SrRh4Bi12 in Im-3 was studied in r2SCAN+rVV10, where its states at the Fermi level per eV per atom of its element (Sr 4d) equals 0.18, its states at the Fermi level per eV per atom of its element (Rh 4d) equals 0.65, its states at the Fermi level per eV per atom of its element (Bi 6s) equals 0.076 and its states at the Fermi level per eV per atom of its element (Bi 6p) equals 0.29. HfAu₂Zn in P6₃/mmc was studied in r2SCAN, where its mean Bader charge (Hf) equals 1.89 e, its mean Bader charge (Au) equals -1.15 e and its mean Bader charge (Zn) equals 0.40 e. MnVWO₆ in P1̄ was studied in r2SCAN+U, where its formation energy equals -2.26 eV/atom. Mn₆O₅F₇ in P1 was studied in r2SCAN+U, where its formation energy equals -2.43 eV/atom. monoclinic Gd₂WO₆ was studied in r2SCAN, where its electrons per atom (filled shells, Gd 5d) equals 1.1, its band centre from the valence band top (filled shells, Gd 5d) equals -2.99 eV, its electrons per atom (filled shells, Gd 4f) equals 7.1, its band centre from the valence band top (filled shells, Gd 4f) equals -2.47 eV, its electrons per atom (filled shells, W 5d) equals 3.1 and its band centre from the valence band top (filled shells, W 5d) equals -4.94 eV. Within HSE06, TlReOCl₄ in C2/m is found to have a calculated least direct gap of 1.05 eV. Within r2SCAN, Na₂ThP₂ in P3̄m1 is found to have a calculated least direct gap with spin-orbit coupling of 1.91 eV. Within r2SCAN+rVV10 shifted to the HSE06 gap, NaLiYCl₅ in C2/c is found to have an onset of direct absorption at 1 per μm of 6.40 eV, a calculated onset above band gap of 0.07 eV, an onset of direct absorption at 10 per μm of 6.62 eV, a direct absorption at 589 nm of 0.00 per μm and an efficiency of an ideal solar cell 0.5 μm thick by direct absorption of 0.0 %. Within r2SCAN+U+rVV10 shifted to the HSE06 gap, Tl3Mn2SnCl9 in P-3m1 is found to have a refractive index at long wavelengths of 2.02, an electronic permittivity of 4.07, a refractive index at 589 nm of 2.09, a birefringence at long wavelengths of 0.021, a birefringence at 589 nm of 0.021 and a Abbe number of 19. Within r2SCAN, TiFeRh₄Zn₂ in P4/mmm is found to have a magnetisation of 0.47 T and a spin polarisation at Fermi level of 16 %. Within r2SCAN, MgIr₂Zn₃ in Cmmm is found to have a mean Bader basin volume (Mg) of 5.5 Å³, a mean Bader basin volume (Ir) of 21.0 Å³ and a mean Bader basin volume (Zn) of 12.7 Å³. C₁₄H₁₀Cl₂N₂O in P1̄ was studied in r2SCAN+rVV10, where its hole mass (at 21° from [101]) equals 6.5 m_e, its hole mass (at 21° from a) equals 11 m_e and its hole mass (at 14° from the normal to the ac plane) equals 31 m_e. PbMgMnBr₆ in P3̄1c was studied in r2SCAN+U+rVV10, where its net magnetic moment equals 0.00 μB/atom. ScHfZr₂N in P4/mmm was studied in r2SCAN, where its colour CIELAB (L*) equals 72, its colour CIELAB (a*) equals 5, its colour CIELAB (b*) equals -4 and its colour CIELAB (C*) equals 7. Within r2SCAN+U shifted to the HSE06 gap, MgCrP2O7 in P21/c is found to have an onset of direct absorption at 1 per μm of 4.15 eV, a calculated onset above band gap of 0.04 eV, an onset of direct absorption at 10 per μm of 7.61 eV, a direct absorption at 589 nm of 0.00 per μm and an efficiency of an ideal solar cell 0.5 μm thick by direct absorption of 0.0 %. Within r2SCAN+rVV10, Y₆Sb₂As₃Te in C2/m is found to have an elastic constant (C44) of 76.7 GPa, an elastic constant (C55) of 43.0 GPa, an elastic constant (C66) of 39.3 GPa, an elastic constant (C15) of 17.0 GPa, an elastic constant (C25) of -10.1 GPa and an elastic constant (C35) of -8.1 GPa. Within r2SCAN, LaAuZn in P6̄m2 is found to have a width of hyperbolic range of 0.00 eV and a mean interband ε2 from 800 to 2500 nm of 44. Cu₂Cr₃HfSe₈ in R3̄m was studied in r2SCAN, where its plasma frequency equals 1.94 eV, its rms Fermi velocity equals 3.10 ×10⁵ m/s, its resistivity times mean free path equals 42.6 ×10⁻¹⁶ Ω m², its lowest plasma frequency equals 1.89 eV, its highest plasma frequency equals 2.02 eV and its resistivity times mean free path along best axis equals 38.1 ×10⁻¹⁶ Ω m². PtAg₃Au₁₂ in P4/mmm was studied in r2SCAN, where its interband ε2 (3 eV) equals 7.5 and its interband ε2 (5 eV) equals 4.7. V₆CrNi in Cmmm was studied in r2SCAN, where its site moments (Cr) equals -0.08 μB and its site moments (Ni) equals 0.25 μB. Within HSE06, K₂CdZn₂O₄ in C2/m is found to have a calculated band gap of 2.58 eV. Within HSE06, PbCrSbO₆ in P3̄1c is found to have a calculated least direct gap of 1.36 eV and a calculated band gap with spin-orbit coupling of 1.24 eV. Ba₂Sr₃Al₉ in R3̄m was studied in r2SCAN, where its unscreened plasma energy of free electrons equals 2.93 eV, its least unscreened plasma energy over polarisations equals 1.60 eV, its lowest plasmon equals 11.49 eV, its sunlight absorbed by an opaque piece equals 43 %, its daylight through a 10 nm film equals 20 % and its width of hyperbolic range equals 0.00 eV. Within r2SCAN, Mg14AgIn in P4/mmm is found to have an interband ε2 (3 eV) of 2.9 and an interband ε2 (5 eV) of 0.68.